Calculated properties

With r2SCAN+rVV10, we obtain for a gain peak (mostly the scissor of NH2 bonded to Hf and N) in the infrared difference spectrum (after less before, reacting groups only, field normal to the surface, 20 cm-1 line width) of the step N-HfCl3* + N2H4 → N-HfCl2(NHNH2)* + HCl (earlier: HfCl4 binds at N-H and loses Cl as HCl) on β-Si3N4(0001) surface terminated with 6.0 NH2 and 6.0 NH per nm² (1.5 nm² per periodic cell) (remark: such values missed their lab check in r2SCAN+rVV10; the product may have lower forms) a harmonic wavenumber of 1622 cm-1.

With PBEsol on HSE06 geometries, we obtain for S on the O site complexed with C on the O site in quartz (silicon dioxide) (space group P3221) (charge +1, spin 1/2, about C1 symmetry, nucleus: S with 1 C at 1.76 Å and 2 Si at 2.18 to 2.27 Å, part of the defect, 1.76 Å from the atom with the most spin) a net spin on the atom (in its Voronoi cell) of 0.126 electrons.

With B3LYP-D4/C-PCM, we obtain for the first transition state in the aqueous cleavage of the Si-O bond of Si(CH3)3-OH (a cluster model of a low-k organosilicate) by water (helped by H3PO4) (3 further explicit waters, etchant at 1 mol/L, associative path; at this point: Si-O forms and H transfer) a Si-O distance (bond to the leaving group) of 1.878 Å, a magnitude of the imaginary frequency of 78 cm-1, a Si-O distance (forming bond) of 2.313 Å and an angle between the forming bond and the bond to the leaving group of 176 degrees.

Calculations on SiH3 on NiSi(111) with mixed Ni/Si termination and an iPr-amd precoverage of 1.3 per nm² (1.54 nm² cell, iPr-amd: N,N'-diisopropylacetamidinate) with rev-vdW-DF2 (remark: this method missed its lab check on clean surfaces; the clean surface's cell may differ in width) yield a change in adsorption energy from the clean surface (positive if weaker) of 0.12 eV.

Calculations on Ti on the Al site in aluminum nitride (N↑ − N↓ equivalent to 1 μB at q = 0 and 2 μB at q = -1) with HSE06 (remark: such values missed their lab check) yield a relaxation energy (charge 0, from the geometry of charge -1) of 0.81 eV, a Huang Rhys factor (charge 0, from the geometry of charge -1) of 11, an effective phonon energy (charge 0, along the 0/-1 configuration coordinate) of 64 meV, a relaxation energy (charge -1, from the geometry of charge 0) of 0.75 eV, a Huang Rhys factor (charge -1, from the geometry of charge 0) of 11 and an effective phonon energy (charge -1, along the 0/-1 configuration coordinate) of 58 meV.

With HSE06 on r2SCAN geometries, we obtain for a Zn atom (bonded to 5 O; 3.41 Å from the defect) at an O vacancy (charge 0; the missing O was bonded to 1 In, 1 Ga and 2 Zn; nearest metals Zn at 1.6 Å, Zn at 1.6 Å, In at 2.0 Å, Ga at 2.3 Å and Zn at 3.3 Å) in amorphous 2:1:3 indium-gallium-zinc oxide (remark: such values missed their lab check; a learned potential made the glass) a quadrupole coupling C_Q of ⁶⁷Zn of -21.1 MHz.

With a mean-field microkinetic model on r2SCAN+rVV10//rev-vdW-DF2 (worse than guessing on published processes), we obtain for thermal ALD of Ir on Ir(100) from Ir(EtCp)(chd), then O2, then H2 (doses: 10 Pa for 2 s then 100 Pa for 10 s then 100 Pa for 10 s, with 5 s purges, chd: 1,3-cyclohexadiene) (remark: this model missed its lab check; the model has no sink for the precursor's carbon, so any that stays limits growth; no growth of Ir; that may be false, as this functional puts deposition too far uphill) a net Ir growth per cycle (100 °C) of 0.00 atoms/nm².

Calculations on a C atom (in C6H16HfN2; bonded to 3 H and N; one of 2 alike) of the adsorbed product of the step O-H* + O-Hf(NEtMe)3* → (O)2Hf(NEtMe)2* + HNEtMe (earlier: Hf(NEtMe)4 binds at O-H and loses NEtMe as HNEtMe) on hydroxylated (001) face of monoclinic-phase ZrO2 bearing 7.5 bridging OH groups per square nanometer (surface concentration Γ = 0.93 nm⁻²) with PBEsol ΔSCF on r2SCAN+rVV10 geometries (remark: not checked against measurements; the product may have lower forms) yield a core-level C 1s binding-energy shift (relative to C bonded to 3 H and N in gaseous Hf(NEtMe)4, a mean over 4 such atoms) of -0.13 eV.

Calculations on As on Te's site in BiSbTe3 (space group P2/m) (an ordered alloy, on the 2n site with 1 Sb + 2 Bi neighbours at a mean 3.04 Å, with the pure elements as reservoirs) with r2SCAN+rVV10 with HSE06 band edges (remark: an unsure finite-size correction; not checked against measurements) yield a formation energy with Fermi level in mid gap of 0.57 eV and a most stable charge with Fermi level in mid gap of -1 e.

With ωB97M-V//r2SCAN+rVV10, we obtain for H2O2 adsorbed on amorphous Al2O3 with 7.2 F per nm² (coverage 0.90 per nm², intact) (remark: not checked against measurements; one small patch, and a learned potential made the glass; the surface is metastable, as it has a lower form; a bond of the surface opens) an adsorption energy (negative if bound) of -1.31 eV.

Calculations on an O atom (bonded to 3 In and 1 Zn; to 3 In without the defect; 3.62 Å from the defect) at interstitial H (charge -1; as a hydroxyl; nearest metals Ga at 2.7 Å, Zn at 2.7 Å, In at 2.8 Å, In at 3.0 Å and In at 3.2 Å) in amorphous In-Ga-Zn oxide (In:Ga:Zn = 10:1:1) with r²SCAN (remark: such values missed their lab check; a learned potential made the glass; it may ionize in a larger cell; metals trap two of the electrons, and in HSE06 such forms are almost never as stable as charge +1; includes a lasting rearrangement of the glass) yield a quadrupole coupling C_Q of ¹⁷O of 1.58 MHz and a field-gradient asymmetry η of 0.43.

Calculations on a Ga atom (bonded to 4 O at 1.80 to 1.90 Å) in amorphous 1:3:2 indium-gallium-zinc oxide (defect-free, melt-quenched sample 6) with LAK on r2SCAN geometries (remark: such values missed their lab check; a learned potential made the glass; the sign means little, as η is near 1) yield a quadrupole coupling C_Q of ⁷¹Ga of -15.6 MHz.

Calculations on Sb impurity in titanium monocarbide (space group Fm-3m) (rich limits from the elemental reference phases or the onset of spontaneous vacancy formation, neglecting secondary compound phases) with PBEsol on r2SCAN geometries (remark: the same calculation in r2SCAN missed its lab check; this route is in doubt) yield an equilibrium activation energy of diffusion by Ti vacancies, from its most stable site (Ti-rich) of 8.32 eV and an equilibrium activation energy of diffusion by Ti vacancies, from its most stable site (C-rich) of 7.51 eV.

With HSE06, we obtain for the F interstitial complexed with B on the C site in 4H-silicon carbide (4H polytype, charge -1, spin 1/2, on the quasi-cubic site of C, about Cs symmetry, nucleus: C with 4 Si at 1.86 to 1.93 Å, 4.49 Å from the atom with the most spin) (remark: this charge is never the stable one) a principal ¹³C hyperfine value (smallest in size) of 2.19 MHz, a principal ¹³C hyperfine value (middle in size) of 2.20 MHz, a principal ¹³C hyperfine value (largest in size) of 7.30 MHz and a core-polarization part of the isotropic ¹³C hyperfine coupling of -1.61 MHz.

Calculations on a bilayer of GaSe-type GaInTe2 (Te-Ga-In-Te from the bottom) on GaSe-type GaInTe2 (Te-In-Ga-Te from the bottom) with its upper layer shifted 1/6 of the cell's long diagonal from AbbA AbbA stacking (sites lettered from the bottom, anions in capitals, AbbA BccB is at 1/3) with r2SCAN+rVV10 (remark: not checked against measurements) yield an energy relative to AbbA BccB stacking of 60.58 meV per unit cell, an interlayer spacing between the facing atomic planes of 3.979 Å and an electrostatic potential step (vacuum above minus below) of -8.2 mV.

Calculations on a Cl atom (bonded to Al, and to Hf of the surface) of intact adsorbed AlMeCl2 on hydroxyl-covered monoclinic HfO2(-111) with OH densities of 2.3 nm⁻² (terminal) and 2.3 nm⁻² (bridging) (surface concentration Γ = 0.76 nm⁻²) with PBEsol ΔSCF on r2SCAN+rVV10 geometries (remark: its lab check passed, but had no case like this; a bond of the surface opens) yield a core-level Cl 2p3/2 binding energy (from the vacuum level of the adsorbate-free surface, calibrated to one measured line) of 203.76 eV.

With rev-vdW-DF2, we obtain for an ordered monolayer of the sulfonic acid C8H18O3S (R-SO3H → RSO3* + H*, R = octyl, H* on a surface anion) on clean GaN(10-10) surface (2.43 molecules/nm², 2 per cell) (remark: this kind of calculation missed its lab check; such tilts were far too large) a mean tilt of the tails from the surface normal of 62 degrees.

Calculations on the reaction Hf-O + H2 → Hf-H + H-O of one molecule with one Hf-O bond in vitreous HfAl2O5 (single reaction site picked for a low TS: breaking bond 1.93 Å, first shell of attacked Hf 7 O, first shell of leaving O 2 Hf, angle at leaving atom 150°) with PBE0-D3(BJ) on r2SCAN+rVV10 geometries (remark: a learned potential made the glass; the attacked bond doesn't fully break) yield a calculated gap of the cell at Γ (at the transition state) of 5.92 eV and a calculated gap of the cell at Γ (in the product) of 5.40 eV.

With transition-state theory with Eckart tunneling on PBE0-D3(BJ)//ωB97X-D3(BJ), we obtain for the protonolysis reaction GaFI2(g) + HI(g) → GaI3(g) + HF(g) (remark: the same calculation in ωB97M-V missed its lab check on rates; overstated, as the saddle lies below the reactants) a log10 of the rate constant in cm³ molecule⁻¹ s⁻¹ (100 °C, high-pressure limit) of -11.2, a log10 of the rate constant in cm³ molecule⁻¹ s⁻¹ (200 °C, high-pressure limit) of -11.7, a log10 of the rate constant in cm³ molecule⁻¹ s⁻¹ (300 °C, high-pressure limit) of -12.0 and a log10 of the rate constant in cm³ molecule⁻¹ s⁻¹ (400 °C, high-pressure limit) of -12.2.

With r2SCAN + T-matrix and Boltzmann transport, we obtain for interstitial Al in zinc-blende GaSb (space group F-43m) (charge +1, no free-carrier scattering, 1e20 defects/cm³) (remark: this method missed its lab check on dopants that give free carriers; the defect's scattering is probably a little low) a lattice thermal conductivity at 300 K (free paths limited by boundaries to 20 nm) of 3.35 W/(m K), a lattice thermal conductivity at 300 K (free paths limited by boundaries to 100 nm) of 6.51 W/(m K) and a lattice thermal conductivity at 300 K (free paths limited by boundaries to 1000 nm) of 12.8 W/(m K).

With optB88-vdW//rev-vdW-DF2, we obtain for the reaction Al(N(CH3)2)(hfac)* → Al(hfac)* + N(CH3)2* on Al/Cu-terminated η2-CuAl(001) (axes b < c < a) (hfac: hexafluoroacetylacetonate) (remark: this method puts whole depositions too far uphill) a reaction energy (each species adsorbed separately) of 0.62 eV.

Calculations on an O vacancy complexed with added nitrogen near the interface of an Al2O3 film with its Ge(001) substrate (a-Al2O3, 0.4 Å from interface 1 = upper Ge(001) surface in contact with Al2O3) with HSE06 (remark: one site in one model; not checked against measurements) yield a binding energy (positive if bound) relative to a free N atom (charge 0 before and after) of 4.87 eV, a binding energy (positive if bound) relative to a free N atom (Fermi level at the VBM of Ge) of 4.87 eV, a binding energy (positive if bound) relative to a free N atom (Fermi level at mid-gap of Ge) of 5.04 eV and a binding energy (positive if bound) relative to a free N atom (Fermi level at the CBM of Ge) of 5.37 eV.

With r2SCAN on r2SCAN+rVV10 geometries, we obtain for a surface Rh atom (bonded to 9 Rh, and to O of the adsorbate; 0.1 Å above the adsorbate-free surface's top heavy atom) beside intact adsorbed SiMe3(OH) on adsorbate-free Rh (111) facet (surface concentration Γ = 1.01 nm⁻²) a Bader charge of Rh (ground state) of 0.12 e and a Bader charge of Rh (with the core hole, counting its charge) of -0.01 e.

Calculations on MgZnO2 (Pmc21) with F on 3.12% of the O sites (1.3×10²¹ cm⁻³) (ordered alloy, periodic array of neutral dopants, site beside 2 Mg and 2 Zn, at the undoped r2SCAN lattice, site symmetry m, no spin-orbit coupling) with r²SCAN (remark: the same calculation in HSE06 missed its lab check; another form is close in energy, and other methods may prefer it) yield a calculated change in the band gap on doping (between the host-like band edges) of -0.084 eV.

Calculations on Si dangling bond back-bonded to two Si and one O near the interface of the HfO2/SiO2/Si(001) stack (0.6 Å into the Si from interface 1, the upper (001) face of Si against SiO2, total charge +1, reaction: Si-H → bare Si + H in a nearby bond) with HSE06 (remark: one path at one site in one model; the products have a lower arrangement; this method missed its lab check) yield a reverse barrier of 0.57 eV.

Calculations on SiH4 adsorbed on Si-terminated tetragonal MoSi2(112) precovered with 1.8 C6H6 per nm² (slab cell with a surface area of 1.65 nm²) with RPBE//rev-vdW-DF2 (remark: the same calculation in rev-vdW-DF2 missed its lab check on clean surfaces; the clean surface's cell may differ in width) yield a change in adsorption energy from the clean surface (positive if weaker) of 0.05 eV.

With RPBE//r2SCAN+rVV10, we obtain for the reaction Co(OCH3)* + Cl* → CoCl(OCH3)(g) at the added Co atom (originally bonded to 4 Cl) on CoCl2(10-14) with one added CoCl2 unit (1.49 nm² slab cell) (remark: not checked against measurements; its electronic state is in doubt) a desorption energy of the etch product of 0.35 eV.

With HSE06, we obtain for Y on the Hf site complexed with Al on the Si site in hafnium orthosilicate (space group I41/amd) (charge -1, spin 1/2, about Cs symmetry, nucleus: Al with 4 O at 1.70 to 1.79 Å, part of the defect, 1.79 Å from the atom with the most spin) (remark: the isotropic part lacks core polarization) a principal ²⁷Al hyperfine value (smallest in size) of -20.1 MHz, a principal ²⁷Al hyperfine value (middle in size) of -24.2 MHz and a principal ²⁷Al hyperfine value (largest in size) of -25.0 MHz.

With HSE06 ΔSCF on r2SCAN+rVV10 geometries, we obtain for a C atom (in CO2; bonded to 2 O, and to Si of the surface) of reacted CO2 (inserted into a surface Si-Si bond) on (2×1)-reconstructed Si(100) surface with one Si–NH2 and one Si–H per dimer, all Si–NH2 on the same side of the row (surface concentration Γ = 0.85 nm⁻²) (remark: other products may be lower; less sure, as electrons probably drifted into a level that the hole pulls down) a core-level C 1s binding energy (from the vacuum level of the adsorbate-free surface, calibrated to one measured line) of 291.85 eV.

With r2SCAN on HSE06 geometries, we obtain for N on the O site complexed with Ga on the In site in bixbyite indium(III) oxide (space group Ia-3) (charge +3, spin 1, on the In site with 6 O at a mean 2.19 Å, about C1 symmetry, nucleus: O with 1 N at 1.25 Å and 2 In at 2.44 to 2.48 Å, 1.25 Å from the atom with the most spin) (remark: the ground state is unsure) a quadrupole coupling eQVzz/h of ¹⁷O of -6.98 MHz and a net spin on the atom (in its Voronoi cell) of 0.605 electrons.

Calculations on the Zn interstitial in α-gallium(III) oxide (space group R-3c) (direction-averaged, q = +2, n_def = 1e20 cm⁻³, carrier-phonon scattering not included) with r2SCAN + T-matrix and Boltzmann transport (remark: this method missed its lab check on dopants that give free carriers; the defect's scattering is probably a little low) yield a reduction of the lattice thermal conductivity at 300 K of 20 % and an added thermal resistivity at 300 K of 15 m K/kW.

Calculations on the dissociation of adsorbed RuOF4 into adsorbed RuF4 and O on Al-precovered Ru(0001) (13.8 Al atoms per nm²) (slab cell with a surface area of 1.02 nm²) with harmonic transition-state theory on optB88-vdW//rev-vdW-DF2 (remark: the same calculation in rev-vdW-DF2 missed its lab check on clean surfaces' barriers; no saddle, as the path falls straight to the products; may be too fast, as any rise to the separated fragments isn't counted; further bonds break past the saddle) yield a log10 of the reaction probability per collision from the gas (300 °C) of 0.0.